Q: What does AM05 give for a (001) slab of α-Sr2VO4 (thickness t = 12.6 Å)?
A: The net moment is 0.11 μB/atom.

Task: estimate the SevenNet-l3i5 (machine-learned potential) result for a (11-20) slab of TiSiC2 (#156) (thickness t = 6.5 Å).
Answer: surface energy 1.68 J/m2

Q: What does PBEsol give for a (001) slab of LiGaO2 (lithium metagallate) (#141) (thickness t = 8.5 Å)?
A: The electron affinity is 4.12 eV.

Task: estimate the r2SCAN result for neutral interstitial N (N_i) in HfWN2 (#187) (36-atom supercell).
Answer: density of states within about 0.4 eV of the Fermi level 0.100 states/eV per atom

Task: estimate the rev-vdW-DF2 result for Se substituting for Te (site 1 of 5) in Mo4S3Te5 (P3m1) (1 in 15).
Answer: lattice constant a 3.383 Å, mean distance from the doped site to its 3 nearest neighbours 2.553 Å and change in volume per atom -0.774 %

Q: What does rev-vdW-DF2 give for Nb3V3As2 (R32)?
A: The calculated band gap is 0.00 eV.

Task: estimate the r2SCAN result for ZrSnGeSiO8 (#44).
Answer: volume 10.5 Å³/atom

Task: estimate the PBE result for a Cu dopant on a Ru site (Cu_Ru) in ZrRuP (zirconium ruthenium phosphide) (#157) (1/9 substitution).
Answer: substitution energy 0.84 eV